Computed values

## gaseous GaH, name: gallium monohydride
ωB97X-D3(BJ) results
distance between the gallium and hydrogen atoms: 1.672 Å

## gaseous GaH(OtBu)⁺, singlet, cation of: (tert-butoxo)hydridogallium
ωB97X-D3(BJ) results
distance from central Ga to ligand H: 1.513 Å
distance between the gallium and oxygen atoms: 1.706 Å
angle between the Ga–H and Ga–O bonds: 171 degrees

## gaseous GaH2Me⁻, doublet, anion of: dihydrido(methyl)gallium
ωB97X-D3(BJ) results
distance from central Ga to ligand H: 1.624 Å
distance between the gallium and carbon atoms: 2.038 Å
angle between the Ga–C and Ga–H bonds: 112 degrees
bond angle ∠(H–Ga–H): 112 degrees

## gaseous GaH2(CF3)
PBE0-D3(BJ) results
Ga-H bond distance, center to ligand: 1.544 Å
Ga-C bond distance, center to ligand: 2.025 Å
intrinsic atomic orbital (IAO) charge of the central Ga atom: 0.60 e
q_Bader(Ga), central atom: 1.25 e